Calculated properties

Task: estimate the DFT-HSE06 result for missing O atom near the interface of amorphous HfO2 with amorphous Al2O3 (d_int = 1.9 Å (in a-Al2O3, from interface #1)) (remark: one site in one model; a lower structure may be missing; this method missed its lab check).
Answer: +2/0 trap level above the valence band edge of amorphous HfO2 3.89 eV

Q: What does TASK give for N_O defect near the interface between amorphous HfO2 and the amorphous SiO2 beneath it (site with 1 Hf and 1 Si neighbors in amorphous HfO2, 0.7 Å away from interface 1) (remark: one site in one model; the glass itself may hold the carrier; not converged with the cell's size; the same calculation in HSE06 missed its lab check)?
A: The +2/+1 trap level above the valence band edge of amorphous HfO2 is 0.27 eV.